{"compound": "SiH2Cl on Si-terminated TaSi2(10-12) with 6.5 I atoms per nm² preadsorbed", "system": "1.53 nm² surface supercell", "method": "optB88-vdW//rev-vdW-DF2", "remark": "the same calculation in rev-vdW-DF2 missed its lab check on clean surfaces; an adsorbed state may be short-lived; the search may have missed a lower arrangement of the layer", "formation energy relative to SiH4(g), HCl(g) and H2(g) [eV]": -0.08, "change in adsorbate binding energy from the clean surface (positive = weakened, negative = strengthened) [eV]": 1.50}
{"compound": "HCOO* on CH3-precovered Ru(0001), 5.9 CH3 nm⁻²", "system": "1.02 nm² surface supercell", "method": "RPBE//rev-vdW-DF2", "remark": "the same calculation in rev-vdW-DF2 missed its lab check on clean surfaces", "formation energy relative to H2O(g), CH4(g) and H2(g) [eV]": 1.50, "change in adsorbate binding energy from the clean surface (positive = weakened, negative = strengthened) [eV]": -0.07}
{"compound": "substitutional Ga on the As site near the interface of Al2O3 on cation-terminated In0.5Ga0.5As(001)", "system": "5.0 Å into the In0.5Ga0.5As from interface 1, the upper cation-terminated (001) face of In0.5Ga0.5As against Al2O3, at a site bonded to 2 Ga + 2 In, Fermi level at the VBM of In0.5Ga0.5As, against α-Ga and grey As", "method": "HISS", "remark": "one site in one model; a hybrid's energy for a metal is a doubtful reference; not checked against measurements", "formation energy (q = 0) [eV]": 2.43, "formation energy (q = -1) [eV]": 2.94, "formation energy (q = -2) [eV]": 3.85}
{"compound": "Sn on Si's site near the interface of SiO2 on the polar faces of 4H-SiC", "system": "1.2 Å into the amorphous SiO2 from interface 2, the C face, (000-1), of 4H-SiC against SiO2, at a site bonded to 1 C + 3 O, Fermi level at the VBM of 4H-SiC, against grey Sn and Si", "method": "r2SCAN", "remark": "one site in one model; includes a wider rearrangement of the stack; its depth differs with its charge; not checked against measurements", "formation energy (q = -1) [eV]": 7.06, "formation energy (q = -2) [eV]": 9.49}
{"compound": "atomic H adsorbed on Ni/Si-terminated NiSi(111) precovered with 1.9 dmap per nm²", "system": "1.54 nm² cell, dmap: 1-dimethylamino-2-propoxide", "method": "optB88-vdW//rev-vdW-DF2", "remark": "the same calculation in rev-vdW-DF2 missed its lab check on clean surfaces; the layer rearranges into a lower form than its reference", "reaction energy of formation from gaseous H2 [eV]": -0.62}
{"compound": "Hf(NH)Cl2 adsorbed on Hf/N-terminated HfN(100)", "method": "RPBE//rev-vdW-DF2", "remark": "the same calculation in rev-vdW-DF2 missed its lab check", "formation energy taking Hf(s), HCl(g), NH3(g) and H2(g) as the reference states [eV]": -4.55}
{"compound": "SiH3SiHSiH3 on Si-terminated Mo3Si(110) with 8.9 Cl atoms per nm² preadsorbed", "system": "1.35 nm² surface supercell", "method": "RPBE//rev-vdW-DF2", "remark": "the same calculation in rev-vdW-DF2 missed its lab check on clean surfaces; the layer rearranges into a higher form than its reference, and a lower one may exist", "ΔE_form (ref. SiH4(g) and H2(g)) [eV]": 2.39}
{"compound": "O_i near the Al2O3/GaN(0001) interface", "system": "5.1 Å into the amorphous Al2O3 from interface 2, the N face, (000-1), of GaN against Al2O3, bonded to 2 Al + 1 O at charge 0, bonded to 3 Al at charge -2, Fermi level at the VBM of GaN, against O2 molecules", "method": "r2SCAN", "remark": "one site in one model; the defect moves or rebonds away from this site; its depth differs with its charge; not checked against measurements", "formation energy (q = -1) [eV]": 1.17}
{"compound": "missing oxygen atom in amorphous In-Sn oxide with an In-to-Sn atomic ratio of 1:1", "system": "average over 4 sites with 2 In + 1 Sn around the O site, EF at the CBM, relative to ½O2", "method": "HSE06", "remark": "a learned potential made the glass; not checked against measurements", "defect formation energy, q = +2 [eV]": 1.80}
{"compound": "O at an interstitial site in amorphous In-Ga-Zn oxide (In:Ga:Zn = 2:1:2 at. ratio)", "system": "at a site where it rests at charge 0 as a peroxide ion, with O bonded to Zn at 1.99 Å, Zn at 2.05 Å, and O bonded to Ga at 2.10 Å, In at 2.24 Å, Zn at 2.25 Å, Fermi level at the conduction band minimum, against ½O2", "method": "HSE06 (relaxed in HSE06)", "remark": "a learned potential made the glass; not checked against measurements, and a related check on crystals missed; one site in one model", "defect formation energy, q = -2 [eV]": -0.91}
{"compound": "CH2OH* on PF3-precovered Mo(110), 3.6 PF3 nm⁻²", "system": "1.12 nm² surface supercell", "method": "RPBE//rev-vdW-DF2", "remark": "the same calculation in rev-vdW-DF2 missed its lab check on clean surfaces", "formation energy relative to CH4(g), H2O(g) and H2(g) [eV]": 1.12, "change in adsorbate binding energy from the clean surface (positive = weakened, negative = strengthened) [eV]": -0.21}
{"compound": "near-interface H interstitial in GeO2/Ge(111)", "system": "d = 2.9 Å into Ge, interface 1, q = +1: bonded to 1 Ge, q = -1: bonded to 1 Ge, EF at VBM of Ge, referenced to H2 molecules", "method": "HSE06", "remark": "one site in one model; its depth differs with its charge; not checked against measurements", "formation energy (q = +1) [eV]": 0.86}
{"compound": "Al(CH3CH(CH2)CH3)(acac) adsorbed on Al/Ru-terminated RuAl(110)", "system": "acac: acetylacetonate", "method": "rev-vdW-DF2", "remark": "this method missed its lab check", "formation energy taking Al(s), CH4(g), H2O(g) and H2(g) as the reference states [eV]": 3.64}
{"compound": "O vacancy near the interface in HfO2/SiO2/Si(001)", "system": "4.6 Å into the amorphous HfO2 from interface 3, the second interface of SiO2 with HfO2, at a site bonded to 3 Hf, Fermi level at the VBM of Si, against O2 molecules", "method": "HISS", "remark": "one site in one model; not checked against measurements", "formation energy (q = +1) [eV]": 6.32, "formation energy (q = 0) [eV]": 6.78}
{"compound": "interstitial H near the interface of Al2O3 on Al0.25Ga0.75N(0001)", "system": "5.1 Å into the amorphous Al2O3 from interface 1, the Ga face, (0001), of Al0.25Ga0.75N against Al2O3, bonded to 1 O at charge +1, bonded to 2 Al at charge -1, Fermi level at the VBM of Al0.25Ga0.75N, against H2 molecules", "method": "r2SCAN", "remark": "one site in one model; not checked against measurements", "formation energy (q = +1) [eV]": -2.03}
{"compound": "H adsorbed on the Ir(211) surface with 2.2 preadsorbed EtCp ligands per nm²", "system": "1.82 nm² surface supercell", "method": "r2SCAN+rVV10//rev-vdW-DF2", "remark": "the same calculation in rev-vdW-DF2 missed its lab check on clean surfaces", "reaction energy of formation from gaseous H2 [eV]": -0.74}